Calculated properties

A (001) slab of O2Ti-II (9.8 Å slab) was studied in PBE+U, where its surface energy σ equals 1.2 J/m². Experimentally, O2Ti (rutile, P42/mnm) has a mean surface energy of 2.2 J/m² (anhydrous surface).

Within LDA, a (111) slab of L12 Pt3Zn [Pm-3m] (6.7 Å slab) is found to have a surface energy σ of 1.9 J/m².

A (010) slab of Bi2S3Sb2Te3 [Cm] (6.2 Å slab) was studied in PBE (remark: doubtful: it includes the strain energy of another functional's geometry), where its surface energy σ equals 0.4 J/m².

Within PET-OMat-S (machine-learned potential), a (001) slab of Ni3Sn4 [C2/m] (5.0 Å slab) is found to have a surface energy σ of 0.8 J/m².

A (010) slab of AsGaIn2Sb2 [Imm2] (13.5 Å slab) was studied in PBE, where its surface energy σ equals 0.4 J/m².

A (11-20) slab of CoRh [P-6m2] (7.8 Å slab) was studied in PBEsol, where its surface energy σ equals 2.7 J/m².

Within PET-MAD-S 1.6+D3(BJ) (machine-learned potential), a (010) slab of InN4Sc2Y [C2/m] (4.9 Å slab) is found to have a surface energy σ of 2.9 J/m².

Within PET-MAD-S 1.6 (machine-learned potential), a (001) slab of rock-salt PbSe [Fm-3m] (18.6 Å slab) is found to have a surface energy σ of 0.2 J/m².

Within r²SCAN, a (11-20) slab of AsGaInN [P3m1] (7.4 Å slab) (remark: doubtful: it includes the strain energy of another functional's geometry) is found to have a surface energy σ of -0.1 J/m².

A (11-20) slab of ordered Ta0.5Nb0.5C [P-6m2] (4.5 Å slab) was studied in r²SCAN (remark: doubtful: it includes the strain energy of another functional's geometry), where its surface energy σ equals 2.7 J/m².

Within r²SCAN, a (11-20) slab of C2TaY [R-3m] (6.5 Å slab) is found to have a surface energy σ of 2.4 J/m².

The (10-10) surface of hcp Zn [P63/mmc] (11.3 Å film) was studied in PBEsol, where its surface energy σ equals 0.8 J/m². Experiment gives Zn (hcp, P63/mmc) a mean surface energy of 0.8 J/m².

Within PBEsol, a (100) slab of GaLiS2 [Pmn2_1] (9.5 Å slab) is found to have a surface energy σ of 0.4 J/m².

The (101) surface of Zr2Si [I4/mcm] (4.1 Å film) was studied in PBE (remark: doubtful: it includes the strain energy of another functional's geometry), where its surface energy σ equals 2.0 J/m².

Within PBE, the (100) surface of Si2CGe [Pmn21] (8.1 Å film) (remark: doubtful: it includes the strain energy of another functional's geometry) is found to have a surface energy σ of 0.6 J/m².

A (110) slab of β′-AgMg (11.6 Å slab) was studied in LDA (remark: doubtful: it includes the strain energy of another functional's geometry), where its surface energy σ equals 1.1 J/m².

The (010) surface of Ca2Si2As3Br3 [Cm] (8.2 Å film) was studied in PBEsol, where its surface energy σ equals 0.1 J/m².

A (001) slab of orthorhombic LaO3Sc [Pnma] (5.6 Å slab) was studied in PBE (remark: doubtful: it includes the strain energy of another functional's geometry), where its surface energy σ equals 1.1 J/m².

A (100) slab of Co2Fe3Ti [Cmmm] (4.0 Å slab) was studied in EAM (force field), where its surface energy σ equals 1.8 J/m².

A (11-20) slab of GeSSnTe [R3m] (4.2 Å slab) was studied in LDA (remark: doubtful: it includes the strain energy of another functional's geometry), where its surface energy σ equals 0.3 J/m².

Within r²SCAN, a (100) slab of Be2MgPb2S5 [C2/m] (6.4 Å slab) (remark: doubtful: it includes the strain energy of another functional's geometry) is found to have a surface energy σ of 0.1 J/m².

The (001) surface of Ruddlesden-Popper Ba2PbO4 [I4/mmm] (13.4 Å film) was studied in revPBE+D3(BJ) (remark: doubtful: it includes the strain energy of another functional's geometry), where its surface energy σ equals 0.8 J/m².

Within PBE, a (110) slab of LuP2Sc [P4/mmm] (10.9 Å slab) is found to have a surface energy σ of 0.7 J/m².

A (110) slab of Al5Ni2 [C2/m] (10.6 Å slab) was studied in r2SCAN+rVV10 (remark: doubtful: it includes the strain energy of another functional's geometry), where its surface energy σ equals 1.7 J/m².

Within MACE-MPA-0 (machine-learned potential), the (10-10) surface of MnBi [P63/mmc] (7.5 Å film) is found to have a surface energy σ of 0.7 J/m².

Within PBEsol+D3(BJ), a (110) slab of Ag2CdLi [Fm-3m] (9.1 Å slab) (remark: doubtful: it includes the strain energy of another functional's geometry) is found to have a surface energy σ of 1.4 J/m².

Within PBE, a (110) slab of B2 AuMg [Pm-3m] (14.0 Å slab) is found to have a surface energy σ of 0.8 J/m².

The (11-20) surface of GaBP2 [P3m1] (7.0 Å film) was studied in PBEsol, where its surface energy σ equals 0.6 J/m².

Within PBEsol, a (001) slab of B2CoNi [P2_1/m] (16.0 Å slab) is found to have a surface energy σ of 2.6 J/m².

A (11-20) slab of ordered Mg0.5Zn0.5O [R-3m] (6.1 Å slab) was studied in rigid-ion Morse (force field), where its surface energy σ equals 2.0 J/m².

Within PET-OMat-S+D3(BJ) (machine-learned potential), a (11-20) slab of GdRbS2 [R-3m] (6.1 Å slab) is found to have a surface energy σ of 0.8 J/m².

A (100) slab of Ca2GeSiSr2 [Pmn2_1] (9.8 Å slab) was studied in PW91 (remark: doubtful: it includes the strain energy of another functional's geometry), where its surface energy σ equals 0.7 J/m².